Simulation summary

amorphous Si$_{6}$Sb$_{12}$Te$_{59}$S$_{23}$ (at.%)
functional: HSE
remark: a learned potential made the glass
calculated E$_{gap}$ (excl. tail states): 1.48 eV

amorphous Si$_{13}$As$_{28}$Te$_{52.5}$Se$_{6.5}$ (at.%)
functional: HSE
remark: a learned potential made the glass
calculated E$_{gap}$ (excl. tail states): 1.63 eV

amorphous Ga$_{8}$Sb$_{13}$Te$_{79}$ (at.%)
functional: HSE
remark: a learned potential made the glass
calculated E$_{gap}$ (excl. tail states): 1.13 eV

amorphous Ge$_{25}$Sb$_{25}$Te$_{26}$Se$_{24}$ (at.%)
functional: HSE
remark: a learned potential made the glass
calculated E$_{gap}$ (excl. tail states): 1.37 eV

amorphous Ge$_{18}$Si$_{13}$As$_{27}$Te$_{34.4}$Se$_{7.6}$ (at.%)
functional: HSE
remark: a learned potential made the glass
calculated E$_{gap}$ (excl. tail states): 1.51 eV

amorphous Ge$_{18}$As$_{13}$Te$_{69}$ (at.%)
functional: r²SCAN+D3
remark: a learned potential made the glass
calculated E$_{gap}$ (excl. tail states): 0.98 eV

amorphous Sb$_{23}$Te$_{40}$Se$_{37}$ (at.%)
functional: HSE
remark: a learned potential made the glass
calculated E$_{gap}$ (excl. tail states): 1.19 eV

amorphous As$_{27}$Se$_{73}$ (at.%)
functional: HSE
remark: a learned potential made the glass
calculated E$_{gap}$ (excl. tail states): 2.19 eV

amorphous Ge$_{39}$Se$_{52.5}$S$_{8.5}$ (at.%)
functional: r²SCAN+D3
remark: a learned potential made the glass
calculated E$_{gap}$ (excl. tail states): 1.59 eV

amorphous Ga$_{12}$Ge$_{20}$Te$_{68}$ (at.%)
functional: HSE
remark: a learned potential made the glass
calculated E$_{gap}$ (excl. tail states): 1.27 eV

amorphous As$_{38}$Te$_{34.1}$Se$_{27.9}$ (at.%)
functional: HSE
remark: a learned potential made the glass
calculated E$_{gap}$ (excl. tail states): 1.63 eV

amorphous Ge$_{18}$As$_{41}$Te$_{27.5}$Se$_{13.5}$ (at.%)
functional: HSE
remark: a learned potential made the glass
calculated E$_{gap}$ (excl. tail states): 1.55 eV

amorphous Ge$_{18}$Te$_{11.5}$S$_{70.5}$ (at.%)
functional: r²SCAN+D3
remark: a learned potential made the glass
calculated E$_{gap}$ (excl. tail states): 2.03 eV

amorphous As$_{27}$Sb$_{6}$Te$_{54.9}$Se$_{12.1}$ (at.%)
functional: r²SCAN+D3
remark: a learned potential made the glass
calculated E$_{gap}$ (excl. tail states): 1.04 eV

amorphous Ge$_{33}$Si$_{14}$Te$_{39.2}$Se$_{13.8}$ (at.%)
functional: HSE
remark: a learned potential made the glass
calculated E$_{gap}$ (excl. tail states): 1.58 eV

amorphous As44Se56
functional: HSE
remark: a learned potential made the glass
calculated E$_{gap}$ (excl. tail states): 2.18 eV

amorphous Ga$_{9}$Ge$_{28}$Se$_{63}$ (at.%)
functional: HSE
remark: a learned potential made the glass
calculated E$_{gap}$ (excl. tail states): 2.16 eV

amorphous Ge$_{19}$Si$_{7}$Se$_{74}$ (at.%)
functional: HSE
remark: a learned potential made the glass
calculated E$_{gap}$ (excl. tail states): 2.48 eV

amorphous Ge$_{11.5}$As$_{47}$Se$_{41.5}$ (at.%)
functional: HSE
remark: a learned potential made the glass
calculated E$_{gap}$ (excl. tail states): 2.08 eV

amorphous Ga12Si6Te59S23
functional: HSE
remark: a learned potential made the glass
calculated E$_{gap}$ (excl. tail states): 1.44 eV

amorphous Ge$_{31}$Te$_{56.6}$Se$_{12.4}$ (at.%)
functional: HSE
remark: a learned potential made the glass
calculated E$_{gap}$ (excl. tail states): 1.40 eV

amorphous Ge$_{17}$Si$_{15}$As$_{10}$Te$_{58}$ (at.%)
functional: HSE
remark: a learned potential made the glass
calculated E$_{gap}$ (excl. tail states): 1.48 eV